Calculated properties

r2SCAN+rVV10 run on Si22C22O33H66 model of organosilicate glass (SiCOH) with a methyl-to-silicon ratio of 1, reaction Si-CH3 + CH3OH → Si-OCH3 + CH4 of one molecule with one Si-CH3 bond, at one 1.84 Å bond picked as typical, with the attacked Si bonded to 3 O and 1 C, and the leaving C to 3 H and 1 Si at angles of 110°, 111° and 112° to the bond (remark: the glass is a bond-switching model) finished: zero-point contribution to the precursor-state energy (referenced to the gas-phase molecule and pristine glass) = 0.07 eV, ZPE correction to the barrier measured from the separated reactants (free gas and empty glass) = -0.05 eV, ZPE correction to the reaction energy (relative to the free gas and the empty glass, by-product removed to the gas phase) = -0.01 eV
r2SCAN+rVV10 run on amorphous ZnSnO3 network, reaction Sn-O + H2 → Sn-H + H-O of one molecule with one Sn-O bond, at one 2.09 Å bond picked as typical, with the attacked Sn bonded to 6 O, and the leaving O to 2 Sn and 1 Zn at angles of 98° and 108° to the bond (remark: a learned potential made the glass) finished: zero-point contribution to the precursor-state energy (referenced to the gas-phase molecule and pristine glass) = 0.19 eV